First-principles data

Compound & Space group & System & Method & Nearest-neighbour Ir–O distance, charge state 0 [Å] & off-center displacement of Ir (charge state 0) [Å] & Nearest-neighbour Ir–O distance, charge state -1 [Å] & off-center displacement of Ir (charge state -1) [Å] \\
\hline
rutile titanium dioxide & P4$_2$/mnm, #136 & Ir replacing Ti (Ir$_{\mathrm{Ti}}$) & DD-RSH-CAM & 1.96 & 0.01 & 2.03 & 0.01 \\